{"compound": "ScZrCoSi2", "space_group": "C2/m, #12", "method": "r2SCAN", "elastic constant (C44) [GPa]": 105, "elastic constant (C55) [GPa]": 94.5, "elastic constant (C66) [GPa]": 105, "elastic constant (C15) [GPa]": 0.3, "elastic constant (C25) [GPa]": 7.2, "elastic constant (C35) [GPa]": 11.1}